Simulation summary

- BaAu6Ga2Ge2 [No. 2]: r²SCAN bare Drude plasma energy 3.98 eV, minimum unscreened plasma energy over polarizations 3.21 eV, lowest plasmon energy ħω_pl 10.65 eV, localized surface plasmon resonance quality factor −ε_1/ε_2 at 633 nm 0.34, solar absorptance at zero transmittance 39 %, luminous transmittance T_lum for a 10 nm thin film 26 %
- RuPd8 [No. 139]: r²SCAN bare Drude plasma energy 5.74 eV, lowest plasmon energy ħω_pl 7.92 eV, localized surface plasmon resonance quality factor −ε_1/ε_2 at 633 nm 0.75, solar absorptance at zero transmittance 26 %, luminous transmittance T_lum for a 10 nm thin film 17 %, energy width ΔE of the hyperbolic window 0.00 eV
- ω-RhCu2Al7: r²SCAN bare Drude plasma energy 3.50 eV, minimum unscreened plasma energy over polarizations 2.85 eV, lowest plasmon energy ħω_pl 16.86 eV, solar absorptance at zero transmittance 36 %, luminous transmittance T_lum for a 10 nm thin film 12 %, energy width ΔE of the hyperbolic window 0.00 eV
- La2AuZn16 [No. 160]: r²SCAN bare Drude plasma energy 3.56 eV, minimum unscreened plasma energy over polarizations 3.47 eV, lowest plasmon energy ħω_pl 12.27 eV, localized surface plasmon resonance quality factor −ε_1/ε_2 at 633 nm 0.18, solar absorptance at zero transmittance 33 %, luminous transmittance T_lum for a 10 nm thin film 14 %
- HfPtZn2 [No. 63]: r²SCAN bare Drude plasma energy 4.43 eV, minimum unscreened plasma energy over polarizations 4.26 eV, lowest plasmon energy ħω_pl 14.31 eV, localized surface plasmon resonance quality factor −ε_1/ε_2 at 633 nm 0.13, solar absorptance at zero transmittance 39 %, luminous transmittance T_lum for a 10 nm thin film 27 %
- ordered Sc2Ga2.5Al0.5 [No. 83]: r²SCAN bare Drude plasma energy 3.67 eV, lowest plasmon energy ħω_pl 14.54 eV, solar absorptance at zero transmittance 44 %, luminous transmittance T_lum for a 10 nm thin film 22 %, energy width ΔE of the hyperbolic window 0.00 eV, ⟨ε_2^inter⟩ (800–2500 nm) 33
- La4RuBi2 [No. 139]: r2SCAN+rVV10 bare Drude plasma energy 2.93 eV, minimum unscreened plasma energy over polarizations 2.45 eV, lowest plasmon energy ħω_pl 10.63 eV, solar absorptance at zero transmittance 53 %, luminous transmittance T_lum for a 10 nm thin film 29 %, energy width ΔE of the hyperbolic window 0.00 eV
- MoPd4Au [No. 47]: r²SCAN bare Drude plasma energy 4.98 eV, minimum unscreened plasma energy over polarizations 3.92 eV, lowest plasmon energy ħω_pl 8.68 eV, localized surface plasmon resonance quality factor −ε_1/ε_2 at 633 nm 0.25, solar absorptance at zero transmittance 31 %, luminous transmittance T_lum for a 10 nm thin film 11 %
- La2ScRh3Ge4 [No. 115]: r²SCAN bare Drude plasma energy 3.95 eV, minimum unscreened plasma energy over polarizations 2.15 eV, lowest plasmon energy ħω_pl 14.95 eV, localized surface plasmon resonance quality factor −ε_1/ε_2 at 633 nm 0.16, solar absorptance at zero transmittance 44 %, luminous transmittance T_lum for a 10 nm thin film 34 %
- GdIrCu [No. 74]: r²SCAN bare Drude plasma energy 3.62 eV, minimum unscreened plasma energy over polarizations 3.45 eV, lowest plasmon energy ħω_pl 13.47 eV, solar absorptance at zero transmittance 41 %, luminous transmittance T_lum for a 10 nm thin film 19 %, energy width ΔE of the hyperbolic window 0.00 eV
- La4BiSb2Se [P2/m]: r2SCAN+rVV10 bare Drude plasma energy 3.05 eV, lowest plasmon energy ħω_pl 0.87 eV, extent of the optically clear region above the plasmon energy 0.23 eV, solar absorptance at zero transmittance 64 %, luminous transmittance T_lum for a 10 nm thin film 42 %, energy width ΔE of the hyperbolic window 0.00 eV
- KLi2Ga2Ge2 [No. 166]: r²SCAN bare Drude plasma energy 2.39 eV, minimum unscreened plasma energy over polarizations 1.53 eV, lowest plasmon energy ħω_pl 12.47 eV, interband transition threshold 0.40 eV, solar absorptance at zero transmittance 59 %, luminous transmittance T_lum for a 10 nm thin film 27 %